1. Ga$_{3}$AlP$_{4}$ (P-43m), Pd$_\text{Ga}$ defect, an ordered alloy: r²SCAN nearest-neighbour distance d$_{NN}$ of Pd (neighbour: P), charge -2 2.35 angstrom, distance of the Pd atom from the lattice site, charge -2 0.02 angstrom, nearest-neighbour distance d$_{NN}$ of Pd (neighbour: P), charge -3 2.33 angstrom, distance of the Pd atom from the lattice site, charge -3 0.02 angstrom